DFT results

B4N2PAs (P3m1), +2.25% shear strain between [11-20] and [0001] / GFN1-xTB (tight binding) / lowest optical phonon at the zone centre (negative if imaginary) 126.0 cm⁻¹
tetragonal MgCaSe2 (P4/mmm, No. 123) / DFT (PBEsol) / lowest optical phonon at the zone centre (negative if imaginary) 72.27 cm⁻¹ / mean electronic relative permittivity 6.619 / long-wavelength refractive index (mean over directions) 2.573
CaV2O6 (C2/m), -4.5% biaxial strain in the (001) plane, other dimensions held / DFT (PBEsol) / lowest optical phonon at the zone centre (negative if imaginary) 120.3 cm⁻¹ / mean electronic relative permittivity 4.080 / long-wavelength refractive index (mean over directions) 2.020
orthorhombic GaIn5P4Sb2 (C222, No. 21), +1% [010] uniaxial strain, lateral dimensions fixed / MACE-MPA-0 (machine-learned potential) / lowest optical phonon at the zone centre (negative if imaginary) 46.56 cm⁻¹
tetragonal CrNbN (P4/nmm, No. 129), under uniaxial strain of -2% in the [001] direction / r2SCAN meta-GGA / lowest optical phonon at the zone centre (negative if imaginary) 142.9 cm⁻¹
monoclinic AlLaTe2 (Pm, No. 6), -3.6% [001] uniaxial strain, lateral dimensions fixed / HSE06 hybrid DFT / lowest optical phonon at the zone centre (negative if imaginary) 78.36 cm⁻¹
triclinic AgSO4 (P-1, No. 2), -1.5% (010) biaxial strain / DFT (PBEsol) / lowest optical phonon at the zone centre (negative if imaginary) 66.88 cm⁻¹
monoclinic ZrCu2Na2Te4 (C2/m, No. 12) / HSE06 hybrid DFT / lowest optical phonon at the zone centre (negative if imaginary) 12.70 cm⁻¹
cubic InPtNb (F-43m, No. 216) / DFT (PBEsol) / lowest optical phonon at the zone centre (negative if imaginary) 180.4 cm⁻¹
rhombohedral Sc2CuO (R3m, No. 160), +1.5% (0001) biaxial strain / r2SCAN meta-GGA / lowest optical phonon at the zone centre (negative if imaginary) 146.1 cm⁻¹
tetragonal Na2GeN2 (I4/mmm, No. 139), +1.5% (100) biaxial strain / SOGGA / lowest optical phonon at the zone centre (negative if imaginary) 95.40 cm⁻¹
cubic ZnIrBa2O6 (Fm-3m, No. 225), -2% (001) biaxial strain / DFT (PBEsol) (remark: not the ground state) / lowest optical phonon at the zone centre (negative if imaginary) 69.88 cm⁻¹
monoclinic ZrBaAsPO8 (Cm, No. 8), -2.4% biaxial (001) strain at constant perpendicular cell length / DFT (PBEsol) / lowest optical phonon at the zone centre (negative if imaginary) -63.93 cm⁻¹ / mean electronic relative permittivity 3.292 / long-wavelength refractive index (mean over directions) 1.814
tetragonal ZnRu3Si2 (P4/mmm, No. 123) / PET-MAD-S 1.6 (machine-learned potential) / lowest optical phonon at the zone centre (negative if imaginary) 69.03 cm⁻¹
Cu2In (C2/c), -1.2% biaxial strain in the (010) plane / HSE06 hybrid DFT / lowest optical phonon at the zone centre (negative if imaginary) 51.15 cm⁻¹
Cr3Si-type RhNb3, -1% (111) biaxial strain / MACE-MPA-0 (machine-learned potential) / lowest optical phonon at the zone centre (negative if imaginary) 103.3 cm⁻¹